{"compound": "intermetallic HfTiIr4Zn2", "space_group": "P4/mmm", "system": "point defect Va(Zn)[0] (site 1 of 2), 32-atom host supercell", "method": "vdW-DF-cx", "density of states within about 0.4 eV of the Fermi level [states/eV per atom]": 0.260}